crystal; symmetry; theory; remark; result
TiMnFePt; #47; r2SCAN; doubtful; volume per atom 14.1 Å^3/atom
NbMo2Ge2Si4; #42; PET-OMAD-S (machine-learned potential); -; bulk modulus B 177 GPa
COSe; #160; rVV10; -; directional harmonic mean hole mass ⟨1/mh*⟩⁻¹ 2.158 m_e
SrPdIn; #189; PET-OMat-S (machine-learned potential); -; lowest zone-center optical phonon frequency (negative if imaginary) 66.28 cm-1